| crystal | case | theory | remark | quadrupole coupling C_Q of ⁶⁷Zn [MHz] |
|---|---|---|---|---|
| low-density a-InGaZnO$_4$ model with ρ = 5.53 g·cm⁻³ | Zn atom (bonded to 4 O at 1.93 to 2.00 Å), defect-free, melt-quenched sample 7 | HSE06 on r²SCAN geometries | such values missed their lab check; a learned potential made the glass; the sign means little, as η is near 1 | -18.2 |